Calculated properties

Calculations on a sheet of ordered InSe0.5S0.5 (+1.5% biaxial strain in its plane) with DFT (PBEsol) (remark: doubtful) yield a hole mass (harmonic mean over directions) of 3.590 m_e.

Calculations on Mg3GeO4 [Cm] with rev-vdW-DF2 (remark: doubtful) yield a hole mass (harmonic mean over directions) of 2.227 m_e.

With DFT (PBEsol), we obtain for Te2MoO9 [Cmmm] (remark: doubtful) a hole mass (harmonic mean over directions) of 1.552 m_e.

Calculations on ordered CdS0.25Se0.25Te0.5 [Pm] with revPBE+D3(BJ) (remark: doubtful: the gap is so narrow that the bands may be inverted) yield a hole mass (harmonic mean over directions) of 0.137 m_e.

Calculations on Li2BiSbO6 [R3] (-0.8% biaxial strain in the (0001) plane) with DFT-LDA (remark: doubtful) yield a hole mass (harmonic mean over directions) of 3.304 m_e.

With DFT-LDA, we obtain for GeSe [P63mc] (at 2 GPa) a hole mass (harmonic mean over directions) of 0.163 m_e.

With DFT (PBE), we obtain for Sc5Al2N7 [R-3m] (+2% uniaxial strain along [0001]) a hole mass (harmonic mean over directions) of 0.469 m_e, an energy relative to the unstrained cell of 5.534 meV/atom and a uniaxial stress, positive in tension of 8.535 GPa.

Calculations on SnF2Br2 [Cmmm] (-2.4% biaxial strain in the (010) plane) with GLLB-SC (remark: doubtful) yield a hole mass (harmonic mean over directions) of 2.815 m_e.

With r²SCAN+rVV10, we obtain for HfGeTi2O8 [Pmm2] (-3% biaxial strain in the (001) plane, other dimensions held) a hole mass (harmonic mean over directions) of 2.113 m_e, an energy relative to the unstrained cell of 32.40 meV/atom and a mean in-plane stress, positive in tension of -16.93 GPa.

Calculations on In2Te5 [I4/m] with rev-vdW-DF2 yield a hole mass (harmonic mean over directions) of 0.317 m_e, a shear modulus (Hill average) of 14.87 GPa, a Young's modulus (Hill average) of 35.84 GPa, an elastic constant C11 of 41.37 GPa and an elastic constant C12 of 6.50 GPa.

With r2SCAN meta-GGA, we obtain for Sc2CS [P3m1] (remark: doubtful) a hole mass (harmonic mean over directions) of 1.457 m_e.

Calculations on ordered Ge0.1875Si0.8125 [Pm] with DFT (PBE) yield a hole mass (harmonic mean over directions) of 0.186 m_e.